Within strained cells' levels (r2SCAN, without spin-orbit coupling), BeCu$_{2}$Se$_{4}$Si (space group #121) is found to have a valence-band deformation potential of 1.8 eV. CsFeS$_{3}$Y (space group #63) was studied in hybrid DFT (HSE06), where its computed smallest direct band-gap energy E$_{g}$,dir equals 2.04 eV. perovskite CaH$_{3}$Ni was studied in DFT (r2SCAN), where its bulk elastic modulus equals 101 GPa. Within r2SCANh, Cu$_{3}$O$_{16}$V$_{4}$W (space group #2) is found to have a heat of formation of -2.03 eV atom⁻¹.